Simulation summary

## single Ni atom on free-standing graphene with a V_C monovacancy, 6% biaxial tensile strain, as-landed position, N_sheet = 71 with PBC
r2SCAN+rVV10 results
work function (on the atom's side): 4.62 eV

## Mo-site Si at the symmetric tilt grain boundary with (114) boundary plane and [1-10] tilt axis in C11b MoSi2, preferred site, one antisite in every 0.81 nm²
r²SCAN results
shortest Si-Si distance from the antisite atom: 2.36 Å
shortest Si-Mo distance from the antisite atom: 2.68 Å
Bader charge of the Si antisite atom: -0.04 e
Voronoi volume of the Si antisite atom: 14.6 Å³